We ran r2SCAN on Lu₃MgN (Pm3̄m, cubic) and found that its computed E_gap is 0.00 eV.